Simulation summary

r2SCAN run on ThAuAl (F-43m) finished: net magnetic moment μ = 0.00 μB/atom
HSE06 run on ordered In0.25Al0.75P (Pm) finished: net magnetic moment μ = 0.00 μB/atom